How well do first-principles methods describe Hf5Re24 (I-43m)?

### Band gap
| source | value | notes |
|---|---|---|
| experiment | 0 eV | α-Mn type (χ phase), a metal, no gap |
| DFT (r2SCAN) | 0.00 eV | calculated |